formula  system  theory  remark  energy of the corresponding bulk at the same strain with respect to unstrained monoclinic (P21/c) bulk [meV per cation]
free-standing (011) slab of polar orthorhombic (Pca21) Hf0.5Zr0.5O2 with 8 cation layers  P ∥ c, alternating Hf/Zr planes, ε_biaxial = +1.5%, clean  LDA on r²SCAN+rVV10 geometries  not checked against measurements  80.7